[GGA-PBEsol] ordered Sc0.25Al0.75N (R3m, No. 160), (0001) biaxial strain, ε = +0.75%: lowest zone-centre optic mode frequency (negative when imaginary) = 97.40 1/cm, ε_∞ (isotropic average) = 5.413, polarization-averaged long-wavelength refractive index = 2.327, optical birefringence (extraordinary minus ordinary) = -0.056
[r²SCAN] β-Al2TiO5 (Cmcm), +1.5% biaxial strain in the (100) plane, other dimensions held: lowest zone-centre optic mode frequency (negative when imaginary) = 134.0 1/cm, ε_∞ (isotropic average) = 3.866, polarization-averaged long-wavelength refractive index = 1.966 [experiment: unstrained Al2TiO5 (Cmcm): refractive index 2.06 (at 589 nm, greatest principal value)]
[MACE-MPA-0 (machine-learned potential)] La4PdAg3 (P4/mmm): lowest zone-centre optic mode frequency (negative when imaginary) = 27.76 1/cm
[GAM] Cu2InGaSe4 (I-4, No. 82): lowest zone-centre optic mode frequency (negative when imaginary) = 59.53 1/cm
[PET-MAD-S 1.6 (machine-learned potential)] CaF2-type PtAl2, [001]–[110] shear strain: +2.25%: lowest zone-centre optic mode frequency (negative when imaginary) = 228.7 1/cm
[r²SCAN] Pb2Sn2SeTe3 (R3m, No. 160), (0001) biaxial strain, ε = +1% (remark: doubtful: the cells may differ in a second way, such as a distortion that only some of them made, so their differences needn't come from the stated change): lowest zone-centre optic mode frequency (negative when imaginary) = -47.66 1/cm
[r²SCAN] Zr3Cu2 (I4/mmm): lowest zone-centre optic mode frequency (negative when imaginary) = 102.3 1/cm
[PET-OMat-S (machine-learned potential)] CuFeSb (P4/nmm, No. 129): lowest zone-centre optic mode frequency (negative when imaginary) = 84.18 1/cm
[r²SCAN] Pd7Ga (Fm-3m, No. 225): lowest zone-centre optic mode frequency (negative when imaginary) = 52.26 1/cm, EPC constant λ = 0.341, electron mean free path at 300 K = 5.295 nm
[MACE-MPA-0 (machine-learned potential)] PdNi2Sn4 (R-3m, No. 166): lowest zone-centre optic mode frequency (negative when imaginary) = 74.61 1/cm
[PET-OMat-S (machine-learned potential)] HfTiMnPt (P4mm): lowest zone-centre optic mode frequency (negative when imaginary) = 103.2 1/cm
[GGA-PBEsol] Zr2GaSb3 (P-4m2), +1.2% shear strain between [100] and [001]: lowest zone-centre optic mode frequency (negative when imaginary) = 86.58 1/cm
[HSE] CdSnSe2 (P4/mmm), on the lattice of CdPbSe2: lowest zone-centre optic mode frequency (negative when imaginary) = -45.11 1/cm
[GGA-PBEsol] In2Ga4NP4As (P1, No. 1), +1% biaxial (100) strain at constant perpendicular cell length: lowest zone-centre optic mode frequency (negative when imaginary) = 64.13 1/cm
[GGA-PBEsol] Rh3CoGa2 (P-3m1, No. 164): lowest zone-centre optic mode frequency (negative when imaginary) = 129.2 1/cm
[MACE-MPA-0 (machine-learned potential)] IrIn2 (C2/m, No. 12), (001) biaxial strain, ε = +3%: lowest zone-centre optic mode frequency (negative when imaginary) = 70.88 1/cm
[SevenNet-0 (machine-learned potential)] CoPt2Cu (P4/mmm, No. 123): lowest zone-centre optic mode frequency (negative when imaginary) = 59.71 1/cm
[GGA-PBEsol] HfTiN2O (I4mm), -1.6% biaxial strain in the (110) plane: lowest zone-centre optic mode frequency (negative when imaginary) = 162.7 1/cm
[GGA-PBEsol] Zn2SiO4 (I-42d, No. 122): lowest zone-centre optic mode frequency (negative when imaginary) = 101.9 1/cm, lattice thermal conductivity at 300 K, averaged over x, y and z = 9.659 W/(m·K), basal-plane (⊥ c) lattice thermal conductivity at T = 300 K = 9.392 W/(m·K), κ_L,c(300 K) = 10.19 W/(m·K), mean phonon thermal conductivity κ_ph at 300 K, excluding phonon-isotope scattering = 9.887 W/(m·K)
[HSE] ZrTiPd (P4/nmm, No. 129), (001) biaxial strain, ε = +0.8%: lowest zone-centre optic mode frequency (negative when imaginary) = 81.07 1/cm
[GGA-PBEsol] KLuSe2 (P-3m1, No. 164), +2% biaxial (10-10) strain at constant perpendicular cell length: lowest zone-centre optic mode frequency (negative when imaginary) = 70.06 1/cm, ε_∞ (isotropic average) = 5.628, polarization-averaged long-wavelength refractive index = 2.372
[PET-OMat-S (machine-learned potential)] TiRuFeGe (F-43m, No. 216): lowest zone-centre optic mode frequency (negative when imaginary) = 215.2 1/cm
[r²SCAN] Zn2HfSiO6 (R3): lowest zone-centre optic mode frequency (negative when imaginary) = 66.54 1/cm, ε_∞ (isotropic average) = 4.146, polarization-averaged long-wavelength refractive index = 2.036, optical birefringence (extraordinary minus ordinary) = -0.031
[HSE] Ti3Pt (Pm-3n): lowest zone-centre optic mode frequency (negative when imaginary) = 118.7 1/cm